Crystal  Space group  Theory  Result
Ni2Zn3Si  Fd-3m, cubic  DFT-r2SCAN  Bader partial charge averaged over Ni sites -0.52 e; Bader partial charge averaged over Zn sites 0.25 e; Bader partial charge averaged over Si sites 0.29 e
MgTi4S8  C2/m  DFT-r2SCAN  reflectivity at 450 nm 21 %; reflectivity at 550 nm 32 %; reflectivity at 633 nm 37 %; reflectivity at 650 nm 37 %
La3Ga3Al2  Cmcm, orthorhombic  DFT-r2SCAN  bare conduction-electron plasma energy Ep 2.23 eV; lowest of the three principal unscreened plasma energies 1.87 eV; lowest-energy plasmon 12.68 eV; percentage of solar radiation absorbed by an opaque slab 46 %; luminous transmittance T_lum for a 10 nm thin film 26 %; spectral width of the hyperbolic regime 0.00 eV
SrPt2Au10  Fmmm, orthorhombic  DFT-r2SCAN  color coordinate L* 79; a* 0.00; color parameter b* 5; C*ab 5
HfRuPtGa  I-4m2, tetragonal  DFT-r2SCAN  dip position in the reflection spectrum 550 nm; R at the reflectance dip 47 %
BaNd2ZnO5  I4/mcm, tetragonal  DFT-r2SCAN  rigidity modulus 68.8 GPa; elastic modulus 175 GPa; Poisson's ratio (μ) 0.27; crystal density 7.16 g/cm³; bulk modulus B 129 GPa; universal anisotropy index A^U 0.05
ZrFe4Ni  F-43m, cubic  DFT-r2SCAN  incompressibility 158 GPa
CrPd6Au5  P2/m  DFT-r2SCAN  absolute local spin moment on Cr including SOC 3.49 μ_B
ordered Hg0.5Zn0.5S  Pmn21, orthorhombic  DFT-r2SCAN  electron effective mass along the a axis 0.13 m0; electron effective mass along [010] 0.13 m0; electron effective mass along [001] 0.15 m0
FeTiV4O12  C2, monoclinic  r²SCAN+U shifted to the HSE06 gap  static refractive index n(0) 2.25; ion-clamped dielectric constant 5.05; index of refraction n for 589 nm light 2.44; Δn (long-wavelength limit) 0.129; optical birefringence at 589 nm 0.227; absorption threshold for vertical transitions at α = 1 μm⁻¹ 1.81 eV
CsAuCmTe3  Cmcm, orthorhombic  r²SCAN+rVV10  minimum gold–tellurium bond distance d_min 2.74 angstrom; nearest-neighbour distance d(Cm–Te) 3.08 angstrom; minimum cesium–tellurium bond distance d_min 3.79 angstrom
Fe7(PO4)6  P-1, triclinic  r²SCAN+U  incompressibility 119 GPa